Task: estimate the DFT (r2SCAN) result for monoclinic Mg4Al7Ge in C2 (far pair).
Answer: average DOS within approximately ±0.4 eV of the Fermi level 0.399 states/eV per atom

Q: What does DFT (PBEsol) give for a neutral Fe-on-Pd antisite defect (Fe_Pd) (next to 4 Fe, 3 Ni, 3 Pd and 2 Pt) in monoclinic Fe3PtPd3Ni5 in Pm (24-atom cell, from the pure elements)?
A: The E_f is 0.14 eV.

Task: estimate the DFT (r2SCAN) result for the (110) surface of Hf3In4 in P4/mbm (14.3 Å film).
Answer: surface energy per unit area 1.12 J/m2

Q: What does DFT (LDA) give for hexagonal ZrNbAlC(11-20) surface in P-6m2 (7.9 Å film)?
A: The calculated VBM–CBM gap is 0.00 eV.

Q: What does r²SCAN+D3(BJ) give for the (100) surface of Ru3RhAl4 in I4/mmm (4.2 Å film)?
A: The average DOS within approximately ±0.2 eV of the Fermi level is 1.042 states/eV per atom.

Q: What does DFT (PBEsol) give for a Mo-on-Cr substitution (Mo_Cr) in scheelite-type SrCrO4 (1 in 4)?
A: The substitution energy is -0.91 eV.

Q: What does DFT (PBEsol) give for cubic Ca2HgSn(110) surface in Fm-3m (13.3 Å film)?
A: The surface energy per unit area is 0.70 J/m2.

Task: estimate the HISS result for tetragonal HfZr4Ag in P4/mmm.
Answer: calculated VBM–CBM gap 0.00 eV

Q: What does hybrid DFT (HSE06) give for monoclinic Tl2ZrBr6(110) surface in C2/m (11.9 Å film) (remark: doubtful: the cells may differ in a second way, such as a distortion that only some of them made, so their differences needn't come from the stated change)?
A: The surface energy per unit area is 0.01 J/m2.

Q: What does DFT (r2SCAN) give for ZrTiN in Pmn21?
A: The average DOS within approximately ±0.4 eV of the Fermi level is 0.489 states/eV per atom.

Q: What does hybrid DFT (HSE06) give for tetragonal Au2Sn(101) surface in I4/mmm (10.2 Å film)?
A: The calculated VBM–CBM gap is 0.00 eV.

Task: estimate the PET-OMat-S (machine-learned potential) result for tetragonal Au3AgCu2(101) surface in P4/mmm (10.9 Å film).
Answer: surface energy per unit area 1.02 J/m2

Task: estimate the PET-MAD-S 1.6 (machine-learned potential) result for orthorhombic Ca2Y4Au4ZnAgIn6 in Imm2.
Answer: Voigt–Reuss–Hill shear modulus 28.71 GPa, VRH-averaged elastic modulus E 75.62 GPa, maximum phonon frequency at Γ (simulation cell) 196.1 1/cm, CaY2Au2AgIn3–CaY2Au2ZnIn3 mixing energy (Imm2 endmembers as reference) -0.034 meV/atom, ν (Hill average) 0.317 and longitudinal wave velocity of the polycrystalline aggregate 3.571 km s⁻¹

Task: estimate the GAM result for monoclinic LiBaGaP2(110) surface in C2/m (7.6 Å film) (remark: doubtful: it includes the strain energy of another functional's geometry).
Answer: surface energy per unit area 0.68 J/m2

Task: estimate the HSE06+D3 result for a two-dimensional structure of monoclinic Sn3GeSSe7 in Cm (2 layers).
Answer: calculated Eg^dir 1.310 eV

Task: estimate the DFT (r2SCAN) result for rhombohedral MgMn2F6(0001) surface in R-3 (10.1 Å film).
Answer: avg. NN distance rNN 2.032 Å, height difference between the highest and lowest nuclei in the film 6.274 Å and shortest interatomic distance d_min 2.005 Å

Task: estimate the TM result for a Sn-on-In substitution (Sn_In) in tetragonal Sc2InAlC in P4/mmm (1 in 6).
Answer: average DOS within approximately ±0.4 eV of the Fermi level 0.323 states/eV per atom

Q: What does DFT (LDA) give for a sheet of Sb2Te5 in C2/m (1 layer)?
A: The electron affinity χ is 4.59 eV.

Task: estimate the DFT (r2SCAN) result for orthorhombic HfPt3Pd4(010) surface in Immm (6.0 Å film).
Answer: average DOS within approximately ±0.2 eV of the Fermi level 0.894 states/eV per atom

Q: What does mBEEF give for a neutral Te interstitial (Te_i) in triclinic AgMnInTe3 in P1 (36-atom cell)?
A: The net spin magnetisation per cell is 0.000 Bohr magnetons and the maximum spin magnetic moment on a single atom is 4.390 Bohr magnetons.

Q: What does DFT (PBEsol) give for the (100) surface of Zr3NbBi in C2/m (10.9 Å film)?
A: The workfunction is 3.60 eV.

Task: estimate the PET-MAD-S 1.6 (machine-learned potential) result for a neutral Hf-on-Zr antisite in Hf3ZrP4 in P3m1 (32-atom cell, from the pure elements).
Answer: E_f 0.29 eV

Q: What does HSE12s give for tetragonal MoCu5(110) surface in P4/mmm (5.4 Å film) (remark: doubtful)?
A: The average DOS within approximately ±0.2 eV of the Fermi level is 0.489 states/eV per atom.

Q: What does MS1 give for a neutral Nb-site vacancy (V_Nb) in tetragonal Nb2FePtSn2 in I-42d (24-atom cell)?
A: The net spin magnetisation per cell is 5 Bohr magnetons and the maximum spin magnetic moment on a single atom is 1.814 Bohr magnetons.